Calculated properties

Q: What does PBE0-D3(BJ) on r2SCAN+rVV10 geometries give for the reaction Si-O + HCl → Si-Cl + H-O of one molecule with one Si-O bond in low-density amorphous SiO₂ network (for one 1.62 Å Si–O bond chosen for its low-energy transition state, attacked Si coordinated by 4 O, leaving O by 2 Si, Si–O–Si angle 123°) (remark: the glass is a bond-switching model)?
A: The calculated E_LUMO − E_HOMO at Γ for the starting cell without the molecule is 8.24 eV and the calculated supercell band gap at Γ with the unreacted molecule nearby is 7.77 eV.

Task: estimate the PBE0-D3(BJ) on r2SCAN+rVV10 geometries result for the reaction Ge-Se + HCl → Ge-Cl + H-Se of one molecule with one Ge-Se bond in a-GeSe₂ (attack on Ge bonded to 4 Se, cleaving one typical 2.36 Å bond to Se that bridges 2 Ge at 102°) (remark: a learned potential made the glass).
Answer: calculated E_LUMO − E_HOMO at Γ for the starting cell without the molecule 2.59 eV, calculated supercell band gap at Γ with the unreacted molecule nearby 2.52 eV, calculated E_LUMO − E_HOMO at Γ for the TS cell 2.08 eV and calculated band gap Eg of the simulation cell (Γ point, product) 2.61 eV

Task: estimate the PBE0-D3(BJ) on r2SCAN+rVV10 geometries result for the reaction Si-O + HF → Si-F + H-O of one molecule with one Si-O bond in amorphous Y2Si2O7 (at one 1.64 Å bond picked for a low transition state, with the attacked Si bonded to 4 O, and the leaving O to 1 Si and 2 Y at angles of 106° and 147° to the bond) (remark: a learned potential made the glass).
Answer: calculated E_LUMO − E_HOMO at Γ for the starting cell without the molecule 6.63 eV

Q: What does r2SCAN+rVV10 give for the reaction Si-O + H2S → Si-SH + H-O of one molecule with one Si-O bond in porous low-k organosilicate glass (SiCOH) with two methyl groups per three Si atoms (simulated as Si₂₇C₁₈O₄₅H₅₄) (for one 1.61 Å Si–O bond chosen for its low-energy transition state, attacked Si coordinated by 4 O, leaving O by 2 Si, Si–O–Si angle 146°) (remark: the glass is a bond-switching model)?
A: The calculated E_LUMO − E_HOMO at Γ for the starting cell without the molecule is 6.22 eV, the calculated supercell band gap at Γ with the unreacted molecule nearby is 5.22 eV, the calculated E_LUMO − E_HOMO at Γ for the TS cell is 4.88 eV and the calculated band gap Eg of the simulation cell (Γ point, product) is 5.27 eV.

Task: estimate the PBE0-D3(BJ) on r2SCAN+rVV10 geometries result for the reaction Ge-Se + HCl → Ge-Cl + H-Se of one molecule with one Ge-Se bond in amorphous GeSe (at one 2.48 Å bond picked for a low product, with the attacked Ge bonded to 2 Se and 2 Ge, and the leaving Se to 2 Ge at an angle of 86° to the bond) (remark: a learned potential made the glass; the molecule splits at another bond first).
Answer: calculated band gap Eg of the simulation cell (Γ point, product) 1.93 eV